With DFT-r2SCAN, we obtain for an In atom (bonded to 6 O; 3.84 Å from the defect) at an O vacancy holding one H (charge +1; as H on metal; the missing O was bonded to 3 In and 1 Ga; nearest metals Ga at 1.9 Å, In at 2.2 Å, In at 2.4 Å, In at 2.5 Å and Ga at 3.4 Å) in amorphous In-Ga-Zn oxide (In:Ga:Zn = 2:1:2) (remark: not checked against measurements; a learned potential made the glass; without the cell's charged background, about 0.2 eV higher per unit of positive charge; with the core hole its sign may differ) an initial-state In 1s core-level binding energy shift relative to the In average in the defect-free film of 0.20 eV and an initial-state In 1s core-level binding energy shift relative to the same atom in the defect-free structure of 0.13 eV.

With harmonic transition-state theory on optB88-vdW//rev-vdW-DF2, we obtain for CHOH(a) → CH(a) + OH(a) at the Si-terminated WSi2(112) surface, tetragonal polymorph (remark: the same calculation in rev-vdW-DF2 missed its lab check on barriers; the surface itself rearranges) a log10(kf/s⁻¹) at 200 °C of 7.5, a log10(kf/s⁻¹) at 300 °C of 8.4, a log10(kf/s⁻¹) at 400 °C of 9.1 and a common logarithm of the rate constant of the back reaction in s⁻¹ per site, at 300 °C and unit coverages of -9.5.

Calculations on gaseous TiI3 (name: titanium triiodide) with CCSD(T)//ωB97X-D3(BJ) (remark: a large triples correction) yield a vertical ionisation energy (VIE) of 7.99 eV.

Calculations on a Zn atom (bonded to 4 O; 3.72 Å from the defect) at an O vacancy holding one H (charge +1; as H on metal; the missing O was bonded to 1 Ga and 2 Zn; nearest metals Ga at 1.5 Å, Zn at 2.0 Å, Zn at 2.6 Å, Ga at 2.9 Å and Ga at 2.9 Å) in amorphous InGaZnO4 generated with a cooling rate of 3 K/ps with DFT-r2SCAN (remark: not checked against measurements; a learned potential made the glass; includes a lasting rearrangement of the glass; without the cell's charged background, about 0.2 eV higher per unit of positive charge; with the core hole its sign may differ) yield an initial-state Zn 1s core-level binding energy shift relative to the Zn average in the defect-free film of 0.18 eV and an initial-state Zn 1s core-level binding energy shift relative to the same atom in the defect-free structure of -0.19 eV.

Calculations on the reaction Rh(acac)3* + H* → Rh(acac)2* + Hacac* on Rh(111) precovered with 5.1 H per nm² (1.57 nm² cell, Hacac: acetylacetone (enol), acac: acetylacetonate) with RPBE//rev-vdW-DF2 (remark: the barrier may be too low, as DFT didn't follow the whole path; DFT didn't follow the whole path) yield an ETS − EIS, with the reactants adsorbed separately as the initial state of 1.29 eV.

Calculations on the gas-phase reaction SbMe2(hmds) → SbMe2 + hmds (hmds: bis(trimethylsilyl)amido) with a collision-limit estimate on ωB97M(2)//PBE0-D3(BJ) (remark: not checked against measurements) yield a log10 of an upper bound on the high-pressure rate constant in s⁻¹ at 200 °C of -11.7, a log10 of an upper bound on the high-pressure rate constant in s⁻¹ at 300 °C of -6.1 and a log10 of an upper bound on the high-pressure rate constant in s⁻¹ at 400 °C of -2.1.

Calculations on the reaction WHF5(g) → WHF4(g) + F(g) with PBE0-D3(BJ)//ωB97X-D3(BJ) (remark: not checked against measurements) yield a bond dissociation energy at 0 K of 4.29 eV.

Calculations on an ordered monolayer of the sulfonic acid C12H26O3S (R-SO3H → RSO3* + ½ H2, R = dodecyl) on pristine Mo(110) (molecules packed at 3.58 per nm², 1 to a cell) with BEEF-vdW on rev-vdW-DF2 geometries (remark: this kind of calculation missed its lab check; such changes were mostly too negative) yield an overlayer-induced change in work function ΔW of -2.57 eV.

Calculations on the band of the antisymmetric stretch of H bonded to two Si (one mode per cell) at the reacting site after the step SiH2Cl* → SiH* + HCl(g) (at two bonded surface atoms (Si-SiH2Cl and Si-H)) on otherwise H-terminated Si(110) (A_cell = 1.3 nm²) with DFT-PBEsol (remark: the product may have lower forms) yield a harmonic wavenumber of 1555 cm-1.

With DFT-PBEsol, we obtain for a single Ru adatom on bare β-Si3N4(0001) (unreacted with the surface) (remark: the same calculation in r2SCAN+rVV10 missed its lab check; the surface is metastable, as it has a lower form) an adatom binding energy Eb, free-atom reference (positive = bound) of 6.13 eV.

Calculations on the gas-phase reaction Zn(NEt2)2 + H2S → Zn(NEt2)(SH) + HNEt2 with ωB97M-V//PBE0-D3(BJ) (remark: not checked against measurements; the reactants first form a complex; the barrier from the reactants' complex may be much higher) yield an enthalpy of activation, ΔH‡, at T = 298 K for a single step, with separated reactants as the zero of enthalpy of -1.9 kJ/mol, a one-step Gibbs free energy barrier at 298 K and 1 bar relative to the separated reactants of 42 kJ/mol, a one-step Gibbs free energy barrier at 500 K and 1 bar relative to the separated reactants of 74 kJ/mol and a one-step Gibbs free energy barrier at 700 K and 1 bar relative to the separated reactants of 105 kJ/mol.

With r2SCAN+rVV10, we obtain for the band of the antisymmetric Si-H stretch of SiH3 bonded to Si (one mode per cell) at the reacting site after the step SiH4(g) → SiH3* + H* (at the two atoms of one dimer (bare Si and bare Si)) on clean Si0.5Ge0.5(001)-2×1 (A_cell = 2.5 nm²) (remark: not checked against measurements; this method's intensities are noisy on Si and Ge, and weak ones by twofold or more; the product may have lower forms) an IIR per cell (E ⊥ surface) of 1.3 km/mol.

Calculations on the fourth transition state in the aqueous cleavage of the Si-N bond of Si(NH2)3-NHSi(NH2)3 (a cluster model of silicon nitride) by OH⁻ (3 further explicit waters, etchant at 1 mol/L, associative path; at this point: Si-N breaks and 2 H transfers) with ωB97M-V/SMD//B3LYP-D4 yield a Wiberg bond order between the central Si and the leaving N of 0.35, an intrinsic atomic orbital partial charge on the central silicon atom of 1.71 e and an IAO atomic charge on the departing N atom of -0.97 e.

Calculations on the reaction CH2C(CH2)CHO* + O* → CH2C(CH2)CO* + OH* on Ru(0001) with optB88-vdW//rev-vdW-DF2 (remark: the same calculation in rev-vdW-DF2 missed its lab check) yield an ETS − EIS, with the reactants adsorbed separately as the initial state of 1.66 eV.

Calculations on a Pca2_1 HfO2 (101) slab in vacuum (8 cation layers) (polar axis [001], NH occupying surface O sites at a coverage of 1 per 36 Å² on each face) with HSE06 on r2SCAN+rVV10 geometries (remark: not checked against measurements; includes the effect of the field from its faces' net charge; it may have no barrier to the lower form; only metastable) yield a surface excess energy per unit area, averaged over the top and bottom surfaces and referenced to the crystal and free NH3 and H2O at 0 K of 2.309 J m⁻², a total energy referenced to the monoclinic (P21/c) bulk crystal and isolated NH3 and H2O at T = 0 K of 728.0 meV per cation and an energy per O-to-NH exchange on the clean film by reaction with NH3 and loss of H2O (products minus reactants) of 0.876 eV.

With HSE06+rVV10 on r2SCAN+rVV10 geometries, we obtain for h-BN monolayer, free-standing, with a 21.8° tilt grain boundary of 5- and 7-membered rings with like-atom B-B bonds, and one Zn atom (deposited from above, final relaxed position, 96 atoms in the periodic sheet) (remark: the cell has a second, opposite boundary) an E_HOMO vs. vacuum level on the side with the atom of -5.78 eV and a lowest unoccupied eigenvalue aligned to the electrostatic vacuum potential on the atom's side of -2.12 eV.

With LDA + Kubo-Greenwood on PBEsol geometries, we obtain for Cu65C35 (amorphous) (melt-quenched, frozen ions) (remark: the same calculation in r2SCAN missed its lab check on glasses; the cells have too few levels near the Fermi level for a sure extrapolation; the true value may be far higher, owing to localization; some light atoms bonded to each other; not fully relaxed; a learned potential made the glass) a ρ0 of 322 micro-ohm cm.

Calculations on the reaction O-H* + MoO2Cl2 → O-MoO2Cl* + HCl at a full inhibitor layer of acetic acid (bound by AcOH + OH* → C2H3O2* + H2O; 3.4 per nm²), less one molecule per cell, on amorphous WO3 with 4.1 OH per nm² (a model of tungsten's native oxide) (1.46 nm² cell) with optB88-vdW//r2SCAN+rVV10 (remark: not checked against measurements; one patch of a glass that a learned potential made) yield a ΔETS (vs. separated reactants) of 0.03 eV, an activation energy Ea referenced to the adsorbed state of 0.87 eV, a ΔETS, inhibited minus uninhibited surface, each at its best site of 0.30 eV and a reaction energy from the separated reactants to the adsorbed products of -0.25 eV.

With rev-vdW-DF2, we obtain for CH3NCH2* → CH3NCH* + H* on Al/Rh-terminated RhAl(110) (remark: not checked against measurements) a reaction energy for separately adsorbed reactants and products of -0.35 eV.

With HSE06 on r2SCAN+rVV10 geometries, we obtain for H⁺ bound to O at the 180° (100) domain wall in orthorhombic Pca2_1 Hf0.5Zr0.5O2 (with the tetragonal pattern reversed and the polar layers in register, cations ordered in planes that alternate along c, charge +1, defect at (0.25, 0.75, 0.25) of the non-polar parent's cell, 3-fold O site, one defect per 51 Å² of wall, wall moving with oxygen crossing the cation plane) (remark: not checked against measurements) a domain-wall motion barrier without the defect, for the same wall area of 0.106 eV.

With scalar-relativistic r2SCAN, we obtain for the isolated neutral Be–Ba diatomic system (for the lowest state found, signed by the polarity of the barium end) a net electric dipole at a pair distance of 1.5 Å of 5.89 D, a net electric dipole at a pair distance of 1.6 Å of 5.61 D, a net electric dipole at a pair distance of 1.8 Å of 6.56 D, a net electric dipole at a pair distance of 2 Å of 6.94 D, a net electric dipole at a pair distance of 2.2 Å of 7.26 D and a net electric dipole at a pair distance of 2.4 Å of 7.64 D.

Calculations on Nb(CH3O)5 + AlH3 → NbH(CH3O)4 + AlH2(CH3O) (gas-phase ligand exchange) with r2SCAN-D4//ωB97X-D3(BJ) (remark: not checked against measurements) yield an enthalpy of reaction at 298 K of -15.3 kJ/mol.

Calculations on the appearance of Br⁺ from gaseous IrO2Br under electron impact (co-products: IrO2 + 2 e⁻) with r2SCAN-D4//ωB97X-D3(BJ) (remark: not checked against measurements) yield a minimum energy thermochemically required for the reaction at 0 K of 15.15 eV.

With optB88-vdW//rev-vdW-DF2, we obtain for SiCl2N(CH3)2* on mixed Ru/Si-terminated RuSi(110) (CsCl structure) (remark: the same calculation in rev-vdW-DF2 missed its lab check) a formation energy referenced to gas-phase CH4, NH3, SiH4, HCl and H2 of -2.06 eV.

Calculations on F on N's site in wurtzite GaN (P63mc) (charge +1, spin 1/2, about Cs symmetry, nucleus: N with 4 Ga at 1.90 to 1.98 Å, 3.29 Å from the atom with the most spin) with DFT-HSE06 (remark: this charge is never the stable one) yield an integrated p spin density inside the atomic PAW sphere of 0.007 electrons.

With DFT-r2SCAN, we obtain for substitutional P on the O site in sapphire (Al2O3) (most stable geometry for each charge state) (remark: the supercell may bias an open shell's anisotropy; not checked against measurements) a minimum principal component of the elastic dipole tensor for q = 0 (positive = expansive) of 15.3 eV, a second-largest principal component of the elastic dipole tensor for charge state 0 (positive if the defect expands the lattice) of 27.9 eV and a maximum eigenvalue of the elastic dipole tensor Pij for q = 0 (positive = expansive) of 36.9 eV.

With PBEsol + Kubo-Greenwood, we obtain for Rh65C35 (amorphous) (melt-quenched, frozen ions) (remark: the same calculation in r2SCAN missed its lab check on glasses; some light atoms bonded to each other; a learned potential made the glass) a ρ0 of 137 micro-ohm cm.

Calculations on the reaction SiMe3(NMe2) → C5H14NSi* + H* (by C-H scission; SiMe3(NMe2) = (dimethylamino)trimethylsilane) on bare NiSi(010), in the setting Pnma, whose b is the shortest axis (1.13 nm² cell, gas at 10 Pa) with transition-state theory on optB88-vdW//r2SCAN+rVV10 (remark: r2SCAN+rVV10 missed its lab check on sticking probabilities; the slab has a lower form; with estimated vibrations) yield an Arrhenius activation energy at 250 °C, relative to the adsorbed state of 1.05 eV, a log k (base 10, k in s⁻¹) for the surface reaction from the adsorbed state at 250 °C of 2.1, a common logarithm of the rate coefficient for the reverse process (per second) at 250 °C of 6.6 and a log10 of the probability of reaction per gas-surface collision at 250 °C of -5.1.

Calculations on B at the coincidence-site interface joining W(001) to TiN(001) (Γ = 1/0.80 atoms/nm², 8:9 interface supercell, twisted by 45°, TiN lattice strained -0.2% and -0.2%) with DFT-r2SCAN (remark: this method missed its lab check; an idealized interface, with no sites tried inside the TiN) yield a ΔW_sep per solute atom (Rice-Wang), solute on the W fracture surface, negative for embrittlement of 0.00 eV and a change in work of separation per unit area (solute on the W fracture surface) of 0.00 J m⁻².

With rev-vdW-DF2, we obtain for Ni(CH3N(CH2)CH2CH(CH3)O) adsorbed on Ni-terminated δ-Ni2Si(100) (axes b < a < c) a shortest Ni-Si distance (adsorbate Ni, surface Si) of 2.36 Å, a minimum Ni-Ni bond length between adsorbate and surface of 2.43 Å, a shortest O-Si distance (adsorbate O, surface Si) of 1.76 Å, a shortest O-Ni distance (adsorbate O, surface Ni) of 2.00 Å, a Ni–C bond distance in the adsorbate of 1.93 Å and a Ni–N bond distance in the adsorbate of 1.99 Å.

With rev-vdW-DF2, we obtain for solid Ti(C14H18Si2)(NEt2)2 (C14H18Si2 has SMILES C[Si]1(C)c2ccc[c-]2[Si](C)(C)c2ccc[c-]21) (hypothetical molecular crystal, P21/c, primitive cell containing 4 f.u., structure prototype: the Zr analog) a mean Ti-N bond length of 2.001 Å, a mean Ti-C bond length of 2.518 Å, a min. intermol. H-H dist. of 2.09 Å, a closest intermolecular C···H contact of 2.70 Å and a closest intermolecular Si···H contact of 3.19 Å.

Calculations on H2S adsorbed on fluorinated anatase TiO2(001), with 4.7 terminal F per nm² (coverage 0.78 per nm², intact) with r2SCAN+rVV10 (remark: the real surface's reconstruction is left out) yield a net Bader charge of the adsorbate of 0.14 e and a vacuum level shift upon adsorption of -0.54 eV.